Calculated properties

Task: estimate the r²SCAN result for HfZr2TiO8 in Amm2, orthorhombic.
Answer: ΔHf -3.57 eV per atom

Task: estimate the vdW-DF result for TaRuIrCo in Pmmm, orthorhombic (remark: doubtful: it includes the strain energy of another functional's geometry).
Answer: ΔHf -0.38 eV per atom

Task: estimate the GGA-PBE result for Zr2As3PS12 in Pm, monoclinic.
Answer: ΔHf -0.51 eV per atom

Q: What does r2SCAN+D3(BJ) give for La3Ti2N3O4 in I-4m2, tetragonal (remark: doubtful: it includes the strain energy of another functional's geometry)?
A: The ΔHf is -2.83 eV per atom.

Q: What does GGA-PBEsol give for SrCaNb2O6 in Fm-3m, cubic?
A: The ΔHf is -2.92 eV per atom.

Q: What does r²SCAN give for SnGeSe2 in Pmc21, orthorhombic (remark: doubtful: it includes the strain energy of another functional's geometry)?
A: The ΔHf is -0.30 eV per atom.

Q: What does GGA-PBEsol give for Hf3NiSi4 in Pm, monoclinic?
A: The ΔHf is -0.64 eV per atom.

Task: estimate the MACE-MPA-0+D3(BJ) (machine-learned potential) result for MgZn5S6 in P3m1, trigonal.
Answer: ΔHf -0.97 eV per atom